Calculated properties

formula  symmetry  theory  density of states effective mass for electrons [m₀]  effective density of states in the conduction band at 300 K [per cm³]  energy difference between the first and second conduction bands [eV]  m_h [m₀]  valence-band density-of-states effective mass [m₀]  N_v at 300 K [per cm³]
MgZnSnSe4  #82  r²SCAN+rVV10  0.21  2.5e+18  1.27  0.90  2.1  7.4e+19